{"formula": "Pb3SeTe2", "sg": "P-3m1, trigonal", "xc": "vdW-DF3-opt2", "cell volume per atom [Å³ per atom]": 32.6}